compound & space group & system & method & result \\
\hline
ordered Hf0.8Zr0.2S0.2Te1.8 & - & neutral vacant Te site (site 7 of 9) in a sheet, 30-atom supercell, referenced to the pure elements & r2SCAN & defect formation energy 2.86 eV \\
TaPt & P4/mmm & (101)-oriented surface, film thickness 9.2 Å & PBEsol & surface energy 2.46 J/m² \\